| crystal | symmetry | method | result |
|---|---|---|---|
| chalcopyrite MgSiAs2 | I-42d | TPSS | volume 23.8 Å³/atom |
| BaO₃Zn₂ | Immm, no. 71 | PBEsol | highest zone-centre vibration of the computed cell 558.8 cm⁻¹ |